Calculated properties

a-InGaO (In:Ga = 1:1), O atom (bonded to 2 In and 2 Ga; 2.81 Å from the defect) at interstitial H (charge -1; as H on metal; nearest metals Ga at 1.5 Å, Ga at 1.7 Å, Ga at 2.9 Å, In at 3.0 Å and In at 3.3 Å); DFT-r2SCAN (remark: such values missed their lab check; a learned potential made the glass; usually not the lowest form at this charge); electric quadrupole coupling constant C_Q of the O-17 nucleus: 2.56 MHz; η (EFG): 0.82
amorphous Y2O3, reaction Y-O + H2 → Y-H + H-O of one molecule with one Y-O bond, at one 2.29 Å bond picked as typical, with the attacked Y bonded to 6 O, and the leaving O to 4 Y at angles of 99°, 114° and 120° to the bond; r2SCAN on r2SCAN+rVV10 geometries (remark: the same calculation in r2SCAN+rVV10 missed its lab check on reaction energies; a learned potential made the glass; other bonds change too; the search is unsure in glasses with a metal; the molecule splits at another bond first; the attacked bond doesn't fully break); energy change on reaction, starting from the free gas and the gas-free glass (negative when favoured): 1.16 eV
sublimation 1/2 Cu2(C6H6F9O3P)4(O2CCF3)2(s) → CuC14F21H12O8P2(g) (C6H6F9O3P has SMILES FC(F)(F)COP(OCC(F)(F)F)OCC(F)(F)F), molecular crystal, space group P21/c, 2 formula units per primitive cell, an ordered model of a disordered crystal; rev-vdW-DF2 (remark: this method missed its lab check on differences between like compounds; this functional's sublimation energies depend on the pseudopotentials); magnitude of the static lattice energy (vibrations neglected): 180.9 kJ/mol; enthalpy of sublimation at 298 K: 175.8 kJ/mol
reaction Ru(cymene)(chd)* → Ru(cyclo[C(C(CH3)2)CHCHC(CH3)CHCH])(chd)* + H* on Ru(0001) precovered with 7.5 O per nm², 1.59 nm² cell, chd: 1,3-cyclohexadiene, cymene: p-cymene; harmonic transition-state theory on optB88-vdW//rev-vdW-DF2 (remark: the same calculation in rev-vdW-DF2 missed its lab check on clean surfaces' barriers; includes a transfer of charge that depends on the cell, and is probably overstated; may be too fast, as any rise to the separated fragments isn't counted); log10 of the forward rate coefficient in s⁻¹ at 200 °C: 6.5; log10 of the forward rate coefficient in s⁻¹ at 300 °C: 7.6; log10 of the forward rate coefficient in s⁻¹ at 400 °C: 8.4
H-terminated Ge(111) (one H per surface Ge atom), etch step (*Ge)GeH2Cl + HCl(g) → *GeH + GeH2Cl2(g) (HCl breaking the last Ge-Ge back bond), 1.25 nm² cell; transition-state theory on HSE06-D3(BJ)//r2SCAN+rVV10 with a CCSD(T) cluster correction (remark: r2SCAN+rVV10 missed its lab check on barriers); log10 of the rate of passage through the TS in s⁻¹ per free site from the gas-phase reactant at 1 Torr and 25 °C: -26.9; log10 of the rate of passage through the TS in s⁻¹ per free site from the gas-phase reactant at 1 Torr and 250 °C: -14.0; log10 of the rate of passage through the TS in s⁻¹ per free site from the gas-phase reactant at 1 Torr and 600 °C: -7.0; log₁₀[k(25 °C)/s⁻¹] for reaction from the adsorbed complex: -20.6; log₁₀[k(250 °C)/s⁻¹] for reaction from the adsorbed complex: -6.4
cubic TaC in Fm-3m, #225, vacancy-mediated Ga diffusion, on C's site, paired with a vacancy of C; DFT-r2SCAN (remark: this method missed its lab check); activation energy of diffusion at a fixed vacancy concentration: 3.31 eV
hydroxylated monoclinic HfO2(-111), with 2.3 terminal OH and 2.3 bridging OH per nm², recoil ejection of OH from the surface, kick along the outward normal to the group OH as a whole, which has 2 O-Hf bonds to the surface and whose O lies 1.22 Å below the highest atom, 1.31 nm² cell at 0 K; r2SCAN+rVV10 on r2SCAN geometries (remark: not checked against measurements); energy to remove a neutral OH fragment to infinity without any relaxation: 6.90 eV
a-InZnO (In:Zn = 1:1), Zn atom (bonded to 4 O at 1.96 to 2.04 Å), defect-free, quenched sample 6; DFT-r2SCAN (remark: such values missed their lab check; a learned potential made the glass); C_Q(⁶⁷Zn): 15.7 MHz; η (EFG): 0.24
SiHCl3(a) → SiCl3(a) + H(a) on Si-terminated NiSi2(111) predosed to a coverage of 8.7 Cl atoms/nm², 1.15 nm² cell; rev-vdW-DF2 (remark: this method missed its lab check on clean surfaces' barriers; the surface itself rearranges; the barrier may be too high, as the path starts above the reactants' lowest state; the layer rearranges into a higher form than its reference, and a lower one may exist); activation energy from the adsorbed reactant: 2.63 eV
O-site N near the a-HfO2/a-InGa3Zn2O8 interface, 6.4 Å into the amorphous InGa3Zn2O8 from interface 1, at a site bonded to 2 Ga + 1 In; HISS (remark: one site in one model; the same calculation in HSE06 missed its lab check); ε(+1/0) − E_VBM, a-InGa3Zn2O8: 2.01 eV; ε(0/-1) − E_VBM, a-InGa3Zn2O8: 2.32 eV
HF-modified H-Si(110) (originally one H on each top Si, 1.6 HF/nm² added), recoil ejection of F from the surface, kick along the outward normal to the F atom, which has 1 F-Si bond to the surface and is outermost, 1.25 nm² cell at 0 K; DFT-r2SCAN (remark: Bader's method divides the host's own bonds unreliably); mean partial charge from Bader analysis on the silicon attached to it before momentum transfer: 2.10 e
gas-phase protolysis Ti(N(CH3)2)2Cl2 + HCOOH → Ti(N(CH3)2)(HCOO)Cl2 + HN(CH3)2; ωB97X-D3(BJ); entropy of reaction at 298 K and 1 bar: -9.3 J/(mol K); zero-point energy difference (products minus reactants): 2.2 kJ/mol
gaseous Sc(CH3S)Cl2; ωB97X-D3(BJ); electric dipole moment: 2.07 D
Sc substituted at Al sites of the Al3Sc(111)/wurtzite AlN(000-1) coincidence interface, N-terminated on the AlN side, one antisite atom per 1.16 nm², matched at 4:13 surface cells, rotated by 13.9°, AlN strained by 3.2% and 3.2%; DFT-PBEsol (remark: the same calculation in r2SCAN missed its lab check; an idealized interface, with no sites tried inside the AlN; the conductor would break within itself first; the fracture surfaces are metastable; includes a transfer of charge that parted faces wouldn't have); Rice–Wang ΔW_sep per antisite atom (AlN fracture surface, < 0 embrittling): -4.57 eV
bare GaN(10-10) surface, C atom (bonded to H, 2 C and Co; one of 5 alike) of intact adsorbed CoCp(CO)2, coverage 1.01 per nm²; HSE06 ΔSCF on r2SCAN+rVV10 geometries (remark: its lab check passed, but had no case like this); C 1s binding energy (referenced to the vacuum level of the adsorbate-free surface, calibrated to one measured line): 290.20 eV
ZrHfO4 in Pc, #7, Sr dopant on a Hf site complexed with an O vacancy (Sr_Hf–V_O), polar orthorhombic phase, Hf and Zr in alternate (001) planes, charge 0, on the O site with 2 Hf at 2.04 to 2.13 Å and 1 Zr at 2.17 Å, atom: Sr with 7 O at 2.32 to 2.81 Å, part of the defect; r2SCAN ΔSCF (remark: such values missed their lab check, which had only other elements); Sr 3d core-level shift with respect to Sr_Hf in the -2 charge state: 1.37 eV; Sr 3d BE shift due to initial-state effects, relative to the Sr-on-Hf defect at q = -2: 1.36 eV; final-state contribution to the Sr 3d core-level shift relative to Sr on the Hf site in charge state -2: 0.01 eV
wurtzite GaN co-doped with Li (12.5% of cation sites) and Ta (12.5% of cation sites), stress-free, one quasi-random Ga36Li6Ta6N48 cell, uniform polarization reversal through the layered hexagonal structure; DFT-r2SCAN (remark: not checked against measurements); polarisation switching barrier: 215.9 meV per formula unit; energy difference between the reversed and initial states at fixed dopant positions: -14.0 meV per formula unit; spontaneous polarization P_s (half the switched charge along c): 115.0 μC/cm2
S substituting for Si at the coincidence interface of tetragonal MoSi2(110) with Ru(0001), substituting for Si 1.3 Å from the interface plane, one solute atom per 1.24 nm², matched at 7:19 surface cells, rotated by 4.2°, Ru strained by 1.6% and 1.3%; DFT-r2SCAN (remark: not checked against measurements; an idealized interface, with no sites tried inside the Ru); segregation energy relative to a substitutional site in bulk MoSi2 (negative = favorable segregation): -1.21 eV
amorphous SiO2 with an OH coverage of 4.1 nm⁻², etch step (*O)2Si(OH)2 + H2O(g) + H2O(g) → (*O)Si(OH)3 + *OH + H2O(g) (H2O breaking the Si-O back bond, with a second H2O as the proton's relay), at a site where one Si atom starts bonded to O at 1.60, O at 1.63, O at 1.64, O at 1.64 Å, 1.45 nm² cell; r2SCAN+rVV10 (remark: one patch of a glass that a learned potential made; one site of one small amorphous model; the surface is metastable, as it has a lower form); reaction ZPE change, ΔZPE_rxn (separated products minus separated reactants): 0.06 eV
Br elimination from adsorbed MoBr4 to adsorbed MoBr3 on Si-terminated Mo3Si(110) already carrying 7.4 Br/nm², 1.35 nm² cell; r2SCAN+rVV10//rev-vdW-DF2 (remark: the same calculation in rev-vdW-DF2 missed its lab check on clean surfaces' barriers); activation energy from the adsorbed reactant: 2.45 eV; TS energy vs. gas-phase reactant: 1.94 eV
4H-SiC(0001), with one H on each top Si atom, etch step (*C)Si(OH)3 + H2O(g) → *CH + Si(OH)4(g) (H2O breaking the last Si-C back bond; once the site has reacted with 2 H2O), 0.98 nm² cell; HSE06-D3(BJ)//r2SCAN+rVV10 (remark: may include the relief of strain in an etched pit; on the hexagonally stacked one of this polytype's two terraces); theoretical E_LUMO − E_HOMO of the reacted thin slab (surface states counted, any gas product removed): 3.40 eV; highest occupied energy level of the slab relative to vacuum after the reaction step and removal of any gaseous product: -6.41 eV; bottom of the slab's unoccupied states relative to vacuum at the end of the step, with any evolved gas removed: -3.01 eV
amorphous In-Ga-Zn oxide (In:Ga:Zn = 2:1:2), O atom (bonded to 2 In, 1 Ga and 1 Zn; 2.82 Å from the defect) at an O vacancy (charge 0; the missing O was bonded to 2 In, 1 Ga and 1 Zn; nearest metals Zn at 1.5 Å, Ga at 1.6 Å, In at 2.7 Å, In at 2.7 Å and Zn at 3.2 Å); HSE06 on r2SCAN geometries (remark: such values missed their lab check; a learned potential made the glass); electric quadrupole coupling constant C_Q of the O-17 nucleus: -2.51 MHz
rutile TiO2 in P42/mnm, Ru on Ti's site, net spin 2 μB at charge 0 and 1 μB at charge -1; HSE06 + one-dimensional multiphonon theory (remark: depends on the cell's size; such values missed their lab check badly, and real capture can be far faster); direct NMP electron capture cross section, 300 K, charge state 0: 2.9e-17 cm²; direct NMP electron capture cross section, 150 K, charge state 0: 2.9e-17 cm²; direct NMP electron capture cross section, 450 K, charge state 0: 3.6e-17 cm²; electron capture coefficient C_n at 300 K by direct multiphonon capture, initial charge state 0: 3.6e-10 cm³/s; activation energy of the electron capture cross-section near 300 K, charge state 0: 0.01 eV
the reaction SiCl4* → SiCl3* + Cl* on Si-terminated NbSi2(10-12) precovered with 3.9 CH3O per nm², 1.53 nm² cell; harmonic transition-state theory on rev-vdW-DF2 (remark: this method missed its lab check on clean surfaces' barriers; may be too fast, as any rise to the separated fragments isn't counted); log10 of the forward rate coefficient in s⁻¹ at 200 °C: 7.6; log10 of the forward rate coefficient in s⁻¹ at 300 °C: 8.4; log10 of the forward rate coefficient in s⁻¹ at 400 °C: 9.0; base-10 logarithm of the reaction probability per incident gas molecule at 300 °C, if not blocked by the layer: -4.2
oxidative reaction between the HO2⁻ ion and the Ge–H bond of GeH(SiH3)2–H (model cluster for SiGe) in aqueous medium, 3 further explicit waters, etchant at 1 mol/L, one-step oxidation; r2SCAN-D4/SMD//B3LYP-D4 (remark: this method missed its lab check); Gibbs energy change ΔG for forming the prereaction complex from the separated reactants at 25 °C: 21.7 kJ/mol; Gibbs energy of the transition state relative to the separated reactants (Ge-O forms, H-O forms, Ge-H breaks, O-O breaks and H transfer, 25 °C): 78.5 kJ/mol; Gibbs free energy of the product complex relative to the separated reactants at 25 °C: -334.0 kJ/mol
amorphous In-Ga oxide (In:Ga = 2:1), Ga atom (bonded to 4 O; 3.95 Å from the defect) at an O vacancy holding one H (charge +1; as H on metal; the missing O was bonded to 4 In; nearest metals In at 2.1 Å, In at 2.1 Å, In at 2.4 Å, In at 2.5 Å and Ga at 3.4 Å); HSE06 on r2SCAN geometries (remark: such values missed their lab check; a learned potential made the glass); ⁷¹Ga quadrupolar coupling constant C_Q: -25.0 MHz
(100) face of Si0.5Ge0.5, 2×1 reconstructed and covered with one hydrogen per dimer atom, after gaining 3.3 HF units per square nanometer, recoil ejection of F from the surface, kick along the outward normal to the F atom, which has 1 F-Si bond to the surface and is outermost, 1.22 nm² cell at 0 K; r2SCAN molecular dynamics (remark: not checked against measurements; from the kinematics of one elastic head-on hit from behind, so not a sputtering threshold); minimum He projectile energy E_min for the threshold recoil: 14.2 eV; minimum Ne projectile energy E_min for the threshold recoil: 8.18 eV; minimum Ar projectile energy E_min for the threshold recoil: 9.35 eV; minimum Kr projectile energy E_min for the threshold recoil: 13.6 eV; minimum Xe projectile energy E_min for the threshold recoil: 18.5 eV; knock-on threshold (incident electron energy): 66.4 keV
interstitial H in amorphous In-Ga-Zn-O with an In:Ga:Zn atomic ratio of 1:3:6, 154-atom sample no. 7; r2SCAN + transition-state theory (remark: a learned potential made the glass; the activation energy is too high, to judge by measurements); log10 of the defect diffusion coefficient in cm²/s for charge state +1 at 100 °C: -15.5; log10 of the defect diffusion coefficient in cm²/s for charge state +1 at 200 °C: -12.5; log10 of the defect diffusion coefficient in cm²/s for charge state +1 at 300 °C: -10.5; log10 of the defect diffusion coefficient in cm²/s for charge state +1 at 400 °C: -9.2
conversion of acac* and O* into CH3C(O)CHC(CH2)O* and OH* over Ir(100), acac: acetylacetonate; RPBE//rev-vdW-DF2 (remark: not checked against measurements); energy of reaction with all species adsorbed separately: -0.23 eV
Rh(Me-amd)(CO)2(ads) → Rh(CO)2(ads) + Me-amd(ads) on Rh(111), Me-amd: N,N'-dimethylacetamidinate; harmonic transition-state theory on rev-vdW-DF2 (remark: this method missed its lab check on barriers; a ligand is bound by another atom than usual); log10 of the forward rate coefficient in s⁻¹ at 200 °C: 9.7; log10 of the forward rate coefficient in s⁻¹ at 300 °C: 10.1; log10 of the forward rate coefficient in s⁻¹ at 400 °C: 10.5; log₁₀(k_−1/s⁻¹), reverse step, per site with θ = 1 for each reacting adsorbate, T = 300 °C: 9.1
nonpolar layered hexagonal Al0.67Sc0.33N with its layers held flat and zinc substituting for 2.08% of the cations and oxygen for 2.08% of the anions, stress-free, one quasi-random Al31Sc16ZnN47O cell; r2SCAN+rVV10 (remark: not checked against measurements); cell length a: 3.427 angstrom; c lattice parameter: 4.296 angstrom
aqueous [VO(H2PO4)(H3PO4)(OH)(H2O)2]⁺, distorted octahedral, singlet, ligand bound by 2 phosphoryl O, protonated at phosphoryl O ×5; ligand, in any protonation state: phosphate; B3LYP-D4/C-PCM with no outer waters; highest harmonic vibrational frequency: 3800 cm^-1